Within r²SCAN, neutral arsenic on the zirconium site (As$_\text{Zr}$) in HfZrTi$_2$As$_2$ in I4mm (30-atom cell, from the pure elements) is found to have a defect formation energy of 3.68 eV.
A neutral Cr vacancy in Ta3CrAl2C2 in P3m1 (32-atom cell, from the pure elements) was studied in SevenNet-0 (machine-learned potential), where its defect formation energy equals 2.22 eV.